Computed values

## F-terminated m-ZrO2(-111) (18.0 F nm⁻²), reaction Zr(acac)3* + F* + Hacac(g) → Zr(acac)4* + HF(g) at a top Zr atom (originally bonded to 6 F; already out on the surface, 6.4 Å from its lattice site), 1.33 nm² cell of a rebuilt version of the surface
RPBE//r2SCAN+rVV10 results
remark: not checked against measurements; a state may be metastable; crowded by its periodic images; the surface has many rebuilt forms, and lower ones may exist; the surface is metastable, as it has a lower form
reaction energy of the ligand's uptake: 2.14 eV